Calculated properties

| compound | symmetry | theory | remark | result |
|---|---|---|---|---|
| Au5Cd | P-62m | DFT-HSE06 | doubtful: it includes the strain energy of another functional's geometry | formation enthalpy -0.11 eV atom⁻¹ |
| Cd3Zn3S2Te4 | Cm | DFT-HSE06 | - | theoretical smallest valence-to-conduction band gap at the same k-point 1.046 eV |
| HfSn3S8 | R-3m | DFT-PBEsol | without LO-TO splitting | maximum zone-center phonon frequency (no LO-TO splitting) 327 cm⁻¹ |
| BaSr3Cd2Sb4 | Cm | DFT-PBEsol | - | formation enthalpy -0.85 eV atom⁻¹ |
| ordered Zr0.5Ti0.5Au4 | P4/m | DFT (LDA) | - | theoretical E_gap 0.00 eV |
| HgSnSe | Cmme | SCAN+rVV10 | - | volume 26.7 Å3/atom |
| Y3SbSe2 | Immm | DFT-PBEsol | - | lowest Γ-point phonon frequency excluding acoustic modes (imaginary reported as negative) 64.63 cm⁻¹ |
| Ca3STe2 | P-3m1 | DFT-r2SCAN | - | theoretical E_gap 1.81 eV |